Computed values

compound, case, theory, total spin population on the Ni atoms [electrons], total spin population on the S atoms [electrons], total spin population on the Si atoms [electrons]
elemental silicon, "(S(Si) + Ni(i)) complex, q = +1, S = 1/2, approximately C1 symmetry", PBEsol on HSE06 geometries, 0.16, 0.06, 0.79